Compound, Space group, Theory, Remark, Energy of mixing from Pb3HgSeTe3 and Sn3HgSeTe3 in the Amm2 structure [meV/atom]
SnPb2HgSeTe3, "Pm, monoclinic", revPBE, doubtful: it includes the strain energy of another functional's geometry, 3.420